| formula | space group | system | method | remark | result |
|---|---|---|---|---|---|
| Ni₃B | No. 62 | copper in an interstitial position (Cuᵢ) | DFT (r2SCAN) | with one B atom pushed out of its site, with the framework broken | binding energy of one added Cu atom -2.91 eV |
| Ti₈GaC₄ | No. 87 | carbon interstitial (Cᵢ) | DFT (r2SCAN) | - | binding energy of one added C atom 0.97 eV; volume that one added C atom takes up 3.5 Å³; change of the cell's net moment with one C atom added 0.00 μB |
| TbAuIn2 | Cmcm | interstitial H | DFT (r2SCAN) | 4f moments left out | binding energy of one added H atom -0.09 eV; volume that one added H atom takes up 4.3 Å³; change of the cell's net moment with one H atom added 0.00 μB |
| Rh2O3(II)-type Fe2O3 | Pbcn | (100) surface | r2SCAN+U | - | adsorption energy of H on an anion -0.76 eV |
| AlSn₁₅O₃₂ (010) | No. 69 | - | DFT (PBEsol) | - | surface energy 1.17 J/m2 |
| TiNiIr | P63/mmc | - | DFT (r2SCAN) | - | formation energy -0.72 eV/atom |
| FeNb₄Se₈ | No. 194 | - | r2SCAN+rVV10 | the magnetic order is undecided | largest atomic moment 3.18 μB; magnetisation 0.00 T; size of the spin polarisation at Fermi level 0.00 %; lead of parallel spins over the best other order -2 meV per magnetic atom |
| ScCo₃ | No. 221 | - | DFT (r2SCAN) | - | formation energy -0.02 eV/atom |
| WN₂ (111) | No. 227 | - | DFT (r2SCAN) | - | surface energy 1.39 J/m2 |
| Mn2VGe | Fm-3m | (331) surface | r2SCAN+rVV10 | - | work function 4.01 eV |
| YZn3P3 | Cmcm | - | DFT (r2SCAN) | - | density 4.65 g/cm³; cohesive energy 3.42 eV/atom |
| RbInH2 | Cmcm | - | G0W0@r2SCAN (with r2SCAN's spin-orbit coupling added) | - | calculated least direct gap by G0W0 with spin-orbit coupling 2.03 eV; calculated excess of the least direct gap over the band gap by G0W0 with spin-orbit coupling 0.03 eV |
| tetragonal CuCr₂O₄ | No. 141 | - | hybrid DFT (HSE06) | - | calculated band gap 2.17 eV |
| Pd2Se3 | Pmmn | - | r2SCAN+rVV10 | - | net magnetic moment 0.00 μB/atom |
| CaLaPd | Cmcm | - | hybrid DFT (HSE06) | - | calculated band gap 0.00 eV |
| AgZn₁₅Sn₁₆Sb₃₂ | No. 81 | - | DFT (PBEsol) | - | bulk modulus 47 GPa |